DFT results

Formula & Symmetry & System & Method & Remark & Result \\
\hline
B2 IrAl & #221 & Au on the Ir site, 1/16 substitution & HSE06 & - & substitutional energy 2.9 eV \\
Ir₅Ge₇ & #107 & neutral Ge vacancy (site 1 of 3), 36 atoms/cell & r²SCAN & - & mean outward relaxation of the nearest neighbours around the defect 0.064 angstrom; maximum host-atom displacement 0.238 angstrom \\
Mg₆IrBi₂ & #157 & Mn on the Ir site, 1/6 substitution & PBEsol+DMFT & - & maximum long-time d-shell magnetic moment in the paramagnetic phase 3.422 Bohr magnetons; instantaneous d-shell moment (maximum over sites) 3.546 Bohr magnetons \\
ZrIrCo₄ & #216 & - & PBEsol+DMFT & - & maximum long-time d-shell magnetic moment in the paramagnetic phase 0.665 Bohr magnetons; instantaneous d-shell moment (maximum over sites) 1.561 Bohr magnetons \\
Hf5Zr2C3N4 & Cm & O substituting for N (site 3 of 4), 1 in 12 & r²SCAN & - & N(E) within ~0.4 eV of E_F 0.237 states/eV per atom \\
(0 1 0)-oriented Mg₂GaGe surface & #11 & 4.0-Å-thick slab & SOGGA & - & electron work function 3.9 eV \\
MgZn2Te3 & I-4m2 & neutral F interstitial, 30-atom cell & HSE06 & - & calculated largest E_g near the Fermi energy 2.334 eV; calculated HOMO-LUMO gap 0.000 eV \\
TiMoCo₆ & #25 & - & r²SCAN & doubtful & lattice parameter a 4.153 angstrom; lattice parameter b 4.919 angstrom; lattice parameter c 4.592 angstrom; density 8.805 g/cm3; average nearest-neighbor distance ⟨d_NN⟩ 2.425 angstrom; average distance from Mo to its 12 nearest neighbors 2.577 angstrom \\